Task: estimate the r2SCAN result for rock-salt TlBr in Fm-3m.
Answer: calculated Kane energy of the transition across the least direct gap 1.33 eV

Q: What does r2SCAN give for Ba₄Zr₃TeO₁₂ in Im-3m?
A: The calculated Kane energy of the transition across the least direct gap is 3.65 eV.

Q: What does r2SCAN+U give for AlCr₃RhO₁₂ in R-3?
A: The calculated Kane energy of the transition across the least direct gap is 0.02 eV, the calculated height of the onset of absorption above the band gap is 0.06 eV, the birefringence at 589 nm is 0.186 and the refractive index at 589 nm is 3.21.

Q: What does r2SCAN give for Mg3P2 in P-3m1?
A: The calculated Kane energy of the transition across the least direct gap is 4.16 eV.

Task: estimate the r2SCAN result for monoclinic ZnMoO₄.
Answer: calculated Kane energy of the transition across the least direct gap 0.50 eV

Q: What does r2SCAN give for GaO in Pnnm?
A: The calculated Kane energy of the transition across the least direct gap is 4.31 eV.

Task: estimate the r2SCAN result for Mg₁₉BeSe₂₀ in P3m1 (gap: G0W0, wavelength: 589, thickness: 500).
Answer: calculated Kane energy of the transition across the least direct gap 0.06 eV

Q: What does r2SCAN give for AlMoO4 in C2/m?
A: The calculated Kane energy of the transition across the least direct gap is 0.00 eV.

Task: estimate the r2SCAN+rVV10 result for NaGa₃Se₅ in P2₁/c.
Answer: calculated Kane energy of the transition across the least direct gap 0.00 eV

Q: What does r2SCAN give for Ca₂IrNbO₆ in P2₁/c?
A: The calculated Kane energy of the transition across the least direct gap is 0.00 eV.

Task: estimate the r2SCAN+rVV10 result for KSe₂ in Cmc2₁.
Answer: calculated Kane energy of the transition across the least direct gap 0.07 eV

Q: What does r2SCAN give for PtGaIrSiS₂ in P2₁ (gap: HSE06, wavelength: 230, thickness: 500)?
A: The calculated Kane energy of the transition across the least direct gap is 1.03 eV.